Computed values

Si(100)-2×1:H, with a single H on every dimer atom, reaction GeCl4 → GeCl3* + Cl* (opening one of the surface's Si-Si bonds), surface cell area 1.18 nm²
functional: rev-vdW-DF2//r2SCAN+rVV10
remark: r2SCAN+rVV10 missed its lab check on barriers; from a constrained structure, not a true saddle
ΔE‡ (from the adsorbed state): 1.38 eV
apparent barrier (transition state vs. separated reactants): 1.06 eV

adsorbed CH2CCH2 on Cu(111)
functional: RPBE//rev-vdW-DF2
remark: the same calculation in rev-vdW-DF2 missed its lab check
surface binding energy of the adsorbate, Eb (negative if bound): 0.34 eV
E_form using CH4 gas and H2 gas as references: 5.18 eV

bixbyite In2O3, V_In-V_O pair, lowest formation energy configuration for each q
functional: DD-r2SCAN
remark: not checked against measurements
minimum principal component of the elastic dipole tensor, charge state -1, Fermi level at the valence band maximum (positive for expansion): -0.5 eV
intermediate principal component of the defect elastic dipole in charge state -1, Fermi energy at the valence-band maximum, positive for a defect that expands the host: 6.5 eV
maximum eigenvalue of the elastic dipole tensor Pij for q = -1 and EF = E_VBM (positive = expansive): 7.6 eV

amorphous SiO2 with 4.1 OH/nm², reaction O-H* + HfCp2Cl2 → O-Hf(C5H5)Cl2* + CpH (HfCp2Cl2 = dichlorobis(cyclopentadienyl)hafnium) at a full inhibitor layer of bis(dimethylamino)dimethylsilane (bound by SiMe2(NMe2)2 + H* → SiC4H12N* + C2H7N; 2.1 per nm²), less one molecule per cell,, surface cell area 1.45 nm²
functional: r2SCAN+rVV10
remark: one patch of a glass that a learned potential made; the reference layer relaxed to a lower form; the slab has a lower form
interatomic distance between the reacting hydrogen and carbon atoms at the transition state: 1.33 Å
interatomic distance between the reacting hafnium and oxygen atoms at the transition state: 2.15 Å
interatomic distance between the reacting oxygen and hydrogen atoms at the transition state: 1.30 Å
shortest reacting Hf–C distance at the TS (of 5): 2.52 Å
longest reacting Hf–C distance at the TS (of 5): 3.59 Å

*NH3 + *O → *NH2 + *OH over Mo/N-terminated β-phase Mo2N(001)
functional: harmonic transition-state theory on r2SCAN+rVV10//rev-vdW-DF2
remark: the same calculation in rev-vdW-DF2 missed its lab check on barriers
300 °C reverse rate constant per site at unit coverages, log10(k/s⁻¹): 12.7

reaction cyclo[CH2CHCHCHCHCH]* → C6H6* + H* on N/Ti-terminated TiN(100)
functional: harmonic transition-state theory on rev-vdW-DF2
remark: this method missed its lab check on barriers
log10 of the forward rate constant in s⁻¹ at 200 °C: 7.1
log10 of the forward rate constant in s⁻¹ at 300 °C: 8.3
log10 of the forward rate constant in s⁻¹ at 400 °C: 9.1
300 °C reverse rate constant per site at unit coverages, log10(k/s⁻¹): 8.1

monoclinic HfO2 in P21/c, vacancy of O, charge -2, spin 1, on the O site with 4 Hf at a mean 2.20 Å, about C1 symmetry, nucleus: Hf with 6 O at 2.05 to 2.29 Å, 3.3 Å from the atom with the most spin
functional: r2SCAN on HSE06 geometries
remark: the ground state is unsure
site spin magnetisation (Voronoi-cell integration): 0.279 electrons

reaction IrHCl2* + H* → IrCl2* + H2* on the Ir(111) surface
functional: optB88-vdW//rev-vdW-DF2
remark: the same calculation in rev-vdW-DF2 missed its lab check; only an estimate, as no saddle converged
barrier height from the separately adsorbed reactants: 1.29 eV

one N atom replacing one O atom in a-InGaZnO4 cooled at a rate of 3 K ps⁻¹, charge -1, as a nitride ion, with N bonded to Zn at 1.93 Å, Ga at 1.97 Å, In at 2.13 Å, In at 2.16 Å
functional: DFT (r2SCAN)
remark: a learned potential made the glass
highest local vibrational mode frequency of the defect (harmonic, frozen host): 638 cm^-1
net atomic charge of that N from Bader analysis: -1.53 e

CHOH* on Cl-precovered Mo(110), 8.9 Cl nm⁻², supercell area of 1.12 nm²
functional: rev-vdW-DF2
remark: this method missed its lab check on clean surfaces
ΔE_form with CH4, H2O and H2 gases as the energy reference: 2.21 eV

the gas-phase ion-pair formation e⁻ + nBuOH → CH2CH2OH⁺ (rearranged) + C2H5⁻ + e⁻, parent molecule: 1-butanol
functional: ωB97M-V//ωB97X-D3(BJ)
remark: not checked against measurements
thermochemical onset at 0 K: 10.26 eV

amorphous oxide with a metal composition of In:Ga:Zn = 3:1:2, Zn atom (neighbours O at 1.95, 1.99, 2.03 and 2.06 Å; H at 1.72 Å; nearest metal Zn at 2.84 Å; 1.72 Å from the defect) at interstitial H (charge 0; as H on metal; nearest metals Zn at 1.7 Å, Zn at 1.9 Å, Zn at 2.7 Å, In at 3.0 Å and Zn at 3.1 Å)
functional: DFT (r2SCAN)
remark: a learned potential made the glass; the structure isn't a minimum in HSE06; the isotropic part lacks core polarization; this form is never the stable one in HSE06
contact hyperfine coupling to the Zn-67 nucleus: -2.4 MHz
smallest-magnitude ⁶⁷Zn A-tensor principal component: -6.8 MHz
principal value of A(⁶⁷Zn) with the second-largest magnitude: 16.5 MHz
⁶⁷Zn hyperfine tensor eigenvalue of greatest magnitude: -16.9 MHz

aqueous-phase deprotonation step [HfCl(OH)3(H2O)2] → [HfCl(OH)4(H2O)]⁻ + H⁺
functional: ωB97M-V/C-PCM//B3LYP-D4 with no outer waters and a literature proton hydration energy
remark: the same calculation in ωB97M-V/SMD missed its lab check
ionisation constant pKa at 25 °C: 4.7

Ti guest atoms at the symmetric (10-11)[1-210] tilt boundary of hcp Ru, substituted for Ru, areal solute concentration 2.53 atoms/nm²
functional: LAK + Landauer transport
remark: the same calculation in r2SCAN missed its lab check on pure metals' clean boundaries; may not be converged
excess specific resistance relative to the clean boundary: 0.155 fΩ m²
RA product: 0.443 fΩ m²
mean electron reflection probability: 41.9 %
areal Landauer conductance: 0.9469 ×10¹⁵ S/m²

W in Im-3m, cubic, random distribution of interstitial boron, 12.0 defects per 100 lattice sites
functional: r2SCAN on PBEsol geometries
density of states at the Fermi level: 0.46 states/(eV atom)

clean W(110) vs. amorphous SiO2 with 4.1 OH/nm², initial uptake of tris(dimethylamino)silane after the inhibitor aniline (100 Pa; a layer with a one-molecule gap in each cell wherever it stays), gas-phase precursor at a pressure of 10 Pa
functional: transition-state theory on optB88-vdW//r2SCAN+rVV10 (no better than guessing on published processes)
remark: r2SCAN+rVV10 missed its lab check on sticking probabilities; first steps on ideal surfaces, not a film's selectivity; one patch of a glass that a learned potential made; the slab has a lower form; this approach missed its lab check on selectivity; uptake on W(110) is rough
orders of magnitude by which uptake on W(110) is faster than on SiO2 at 150 °C: 0.2
orders of magnitude by which uptake on W(110) is faster than on SiO2 at 250 °C: 1.2
orders of magnitude by which uptake on W(110) is faster than on SiO2 at 350 °C: 2.2